monoclinic Cu2ZnGaSi2P3S3 in No. 3 was studied in hybrid DFT (HSE06) (remark: or more), where its HSE06 conduction-band effective mass in the heavy-mass direction equals 50 m₀.